Simulation summary

Q: What does HSE06 give for F_N near the Si$_{3}$N$_{4}$/GaN polar-face interfaces (Si$_{3}$N$_{4}$/GaN interface 1, gallium-polar (0001) orientation of the GaN, 1.2 Å into the GaN) (remark: one site in one model; a metastable level; this method missed its lab check)?
A: The transition level above valence band of GaN (+2/+1) is 2.93 eV and the transition level above valence band of GaN (+1/0) is 2.31 eV.

Task: estimate the r²SCAN on HSE06 geometries result for a Ca-for-Al substitution in sapphire (alumina) (charge +1, spin 1, about C1 symmetry, nucleus: Ca with 6 O at 2.08 to 2.29 Å, part of the defect, 4.08 Å from the atom with the most spin) (remark: the isotropic part lacks core polarization).
Answer: isotropic ⁴³Ca hyperfine coupling a -9.55 MHz and axial ⁴³Ca hyperfine coupling b (A∥ = a + 2b) 1.86 MHz